r²SCAN shifted to the HSE06 gap predicts that BaRuF6 (space group P-1) has a static index of refraction (electronic only) of 1.66, an optical dielectric constant of 2.76, a refractive index at a wavelength of 589 nm of 1.69, a static electronic birefringence of 0.050, a Δn at 589 nm of 0.050 and a threshold energy for direct absorption of 1 per micrometer of 2.58 eV.